First-principles data

orthorhombic In<sub>6</sub>TaVO<sub>8</sub> (Pmm2) by r²SCAN (remark: doubtful: the cell and its end members may not have kept one structure) => ΔH<sub>mix</sub> relative to In<sub>3</sub>VO<sub>4</sub> (Imm2) and In<sub>3</sub>TaO<sub>4</sub> (Imm2) 5.446 meV per atom